Simulation summary

Crystal, Space group, Method, Result
C8H9N3O, P-1, r2SCAN+rVV10, elastic modulus c11 20.8 GPa; elastic modulus c12 3.0 GPa; elastic modulus c13 4.3 GPa; elastic modulus c22 47.6 GPa; elastic modulus c23 7.0 GPa; elastic modulus c33 32.6 GPa
Bi2 K1 Na2 Rb3, P3m1, r2SCAN+rVV10, "mh* (ab plane) 1.6 m_0; m*h,∥c 3.6 m_0"
O4 W1 Y1, Cmmm, GW (G0W0@r2SCAN), theoretical band gap Eg 1.9 eV
Fe2PtCl8, C2/m, r2SCAN+U+rVV10 shifted to the HSE06 gap, lowest photon energy with direct absorption coefficient α_dir ≥ 1 μm⁻¹ 2.98 eV; theoretical offset of the absorption onset above the band gap 0.04 eV; lowest photon energy with direct absorption coefficient α_dir ≥ 10 μm⁻¹ 3.16 eV; direct contribution to the absorption coefficient at 589 nm 0.00 per μm; ideal solar cell efficiency for a 0.5 μm thick absorber with direct absorption only 4.8 %